Calculated properties

Crystal & Symmetry & Functional & Remark & Result & measured \\
\hline
BiGdSrRaO6 & C2/c, no. 15 & r²SCAN & - & magnitude of the Gd spin magnetic moment with spin-orbit coupling 6.79 Bohr magnetons & - \\
Tl4S3 & P21/c, no. 14 & r²SCAN+rVV10 & - & average Bader charge of Tl 0.65 e; average Bader charge of S -0.86 e & - \\
Ga2Zn2Pt2Sc & R-3m, no. 166 & r²SCAN & - & N(E_F) 0.47 per eV per atom & - \\
SrRhPdAs2 & I-4m2 & r²SCAN & - & hyperbolic spectral bandwidth Δ(ħω) 0.00 eV; mean imaginary part of the interband dielectric function from 800 to 2500 nm 24 & - \\
Ru4VHf5 & P4/mmm, no. 123 & r²SCAN & - & Fermi-level DOS including spin-orbit effects 0.21 per eV per atom; cohesive energy with SOC 6.63 eV per atom & - \\
Ni2MgSi & Pnma, no. 62 & r²SCAN & - & average Bader volume per Mg atom 5.6 Å³; average Bader volume per Ni atom 15.9 Å³; average Bader volume per Si atom 14.9 Å³ & - \\
ZnMg2Y & F-43m, no. 216 & r²SCAN & - & wavelength at the reflectance minimum 580 nm; reflectivity at the bottom of the spectral dip 51 % & - \\
Li4RbCsAs2 & Pmm2, no. 25 & r²SCAN+rVV10 & - & energy above hull (E_hull) 4 meV/atom; crystal binding energy relative to isolated atoms 2.49 eV per atom; ρ_calc 3.21 g/cm^3 & - \\
WGdB4 & Pbam, no. 55 & r²SCAN & - & ΔE_f -0.60 eV per atom & - \\
TaNbCu2Al2 & Amm2 & r²SCAN & - & volume-normalized absorption cross section of a small nanosphere in water (400–700 nm) 16 μm²/μm³; volume-normalized absorption cross section of a small nanosphere in water (700–1350 nm) 3.8 μm²/μm³ & - \\
Al2GaRh3 & P4/mmm, no. 123 & r²SCAN & - & unscreened free-electron (Drude) plasma energy 4.88 eV; smallest principal value of unscreened ħω_p 4.68 eV; lowest plasmon excitation energy 19.92 eV; solar absorptivity of the opaque material 48 %; daylight transmittance of a 10 nm film 33 %; hyperbolic spectral bandwidth Δ(ħω) 0.00 eV & - \\
HfAg2RbCsSe4 & P2, no. 3 & r²SCAN+rVV10 & - & cell volume per atom 30.3 Å3/atom & - \\
Pt3AuBi8 & R-3 & r²SCAN+rVV10 & - & cell volume per atom 26.1 Å3/atom & - \\
Sn2PtBa2 & C2/m, no. 12 & r²SCAN & - & N(E_F) 0.51 per eV per atom & - \\
PbCd2SiAs4 & I-4, no. 82 & r²SCAN+rVV10 & - & electron DOS effective mass 0.017 m_e; effective density of states at the conduction band edge at room temperature 5.7e+16 per cm³; ΔE to next CB 1.65 eV; m_h* 0.53 m_e; m_h* (DOS) 1.5 m_e; N_V (300 K) 4.5e+19 per cm³ & - \\
Nb2PdS5 & C2/m & r²SCAN & metallic, and in good metals electrons carry most of the heat & Pugh's ductility index (B/G) 3.19; longitudinal speed of sound 4.30 km/s; transverse sound velocity 2.02 km/s; average elastic wave velocity v_m 2.28 km/s; Debye temp. 253 K; κ_min 0.65 W m⁻¹ K⁻¹ & Debye temperature 251.7 K (polycrystal, calorimetric, nominal composition, Pd content may deviate, low-temperature specific heat) \\